DFT results

crystal, symmetry, functional, mean distance from the Ir site to its first shell of neighbours [Å]
monoclinic GeIr3Si3Zr, No. 6, PBEsol, 2.613
monoclinic GeIrNiSi, No. 6, PBEsol, 2.560